First-principles data

SiO₂ on Si₀.₇₅Ge₀.₂₅(001) coherently strained to Si, Si dangling bond (backed by two Si and one Ge, a centre of the Pb family) with B in place of the Si near the interface, z = 0.9 Å into Si₀.₇₅Ge₀.₂₅, with z = 0 at interface 1 by HSE06 hybrid DFT (remark: one site in one model; shallow levels aren't counted) -> stable charge state at the VBM of Si₀.₇₅Ge₀.₂₅ 0.00 e, equilibrium charge state with EF at the conduction band edge of Si₀.₇₅Ge₀.₂₅ -1 e